Computed values

Co2Ge3O8 in C2/m, monoclinic, (100) surface, 14.3 Å film by HSE12s → electron affinity 2.11 eV
Ba3Hf2VO9 in P-3m1, trigonal by DFT (PBEsol) (remark: doubtful) → density of states within about 0.4 eV of the Fermi level 0.220 states/eV per atom
Ni2AgSi in P4/mmm, tetragonal, (110) surface, 9.7 Å film by DFT (PBEsol) → theoretical band gap 0.00 eV
Ba3SrMg4 in P4/mmm, neutral H interstitial, 32-atom cell by r²SCAN+rVV10+SOC → density of states within about 0.4 eV of the Fermi level 0.888 states/eV per atom
NaSnF2Br in P21/m by DD-r²SCANH → theoretical band gap 5.39 eV
RbLiTe in P4/nmm, tetragonal by HISS → theoretical widest gap near the Fermi level 3.425 eV, theoretical gap between filled and empty levels 3.425 eV
Ag2CdSnTe4 in I-42m, Se substituting for Te, 1 in 16 by DFT (r2SCAN) → lattice constant a 6.466 Å, lattice constant c 12.86 Å, mean distance from the doped site to its 4 nearest neighbours 2.664 Å, change in volume per atom -1.191 %
Hf6In5Sb in Cmmm, orthorhombic by DFT (PBEsol) → density of states within about 0.4 eV of the Fermi level 0.618 states/eV per atom
YScAu2Ga2 in P-3m1, trigonal by optB88-vdW → density of states within about 0.2 eV of the Fermi level 0.415 states/eV per atom
Ti4MnIr in P4/mmm, tetragonal by DFT (PBEsol) → lowest optical phonon at the zone centre (negative if imaginary) 85.20 cm⁻¹
Sc4RuZnGa2 in R-3m, rhombohedral by DFT (PBEsol) → density of states within about 0.2 eV of the Fermi level 0.482 states/eV per atom, shear modulus (Hill average) 48.07 GPa, Young's modulus (Hill average) 124.8 GPa, elastic constant C11 185.0 GPa, elastic constant C12 72.51 GPa, elastic constant C13 49.02 GPa
Mg5Sn2 in Ibam by PET-OMat-S (machine-learned potential) → bulk modulus 42 GPa
BaCoTaO5 in C2/c, monoclinic, (110) surface, 10.6 Å film by hybrid DFT (HSE06) → mean distance to the nearest neighbour 1.935 Å, distance between the film's outermost nuclei 9.095 Å, shortest distance between two atoms 1.737 Å
Zn3S2Te in P3m1, trigonal, (11-20) surface, 4.0 Å film by DFT (r2SCAN) → ionization potential 6.08 eV
NbPdSi in Pnma, orthorhombic, (010) surface, 5.6 Å film by rMS-RPBEl → density of states within about 0.2 eV of the Fermi level 0.736 states/eV per atom
Sr3AsSb in Pmmn, orthorhombic by PET-OMAD-S+D3(BJ) (machine-learned potential) → volume 32.7 Å³ per atom
La2YSc in Cm, monoclinic, neutral missing Y atom, 36-atom cell by hybrid DFT (HSE06) → density of states within about 0.4 eV of the Fermi level 1.113 states/eV per atom
InAlPAs in I212121, orthorhombic, neutral missing P atom, 32-atom cell by vdW-DF2 (remark: doubtful) → net spin moment of the cell 0.142 μB, largest spin moment on one atom 0.013 μB
Si2CN4 in Pc, monoclinic, Fe substituting for Si, 1 in 8 by DFT (PBEsol) (remark: doubtful: it relaxed to a cell whose proportions differ from the given one's by over 8%) → substitution energy 4.98 eV
HfTa3Si2 in Fmm2 by AM05 (remark: doubtful: it includes the strain energy of another functional's geometry) → energy of formation -0.68 eV per atom
MgYPt2Si2 in P-3m1, trigonal, (11-20) surface, 10.5 Å film by DFT (PBEsol) → density of states within about 0.2 eV of the Fermi level 0.538 states/eV per atom
Ra2PbTeO6 in Fm-3m, cubic, (110) surface, 12.3 Å film by DFT (PBEsol) (remark: doubtful: the cell isn't fully relaxed) → surface energy 0.61 J/m²
SrBiSe2F, free-standing 2D crystal by HISS (remark: doubtful: the cell's symmetry or starting geometry may have kept it from a lower structure) → electron affinity 4.35 eV
Pb4SnSeTe4 in R-3m, rhombohedral, (11-20) surface, 4.5 Å film by optB88-vdW → electron affinity 3.60 eV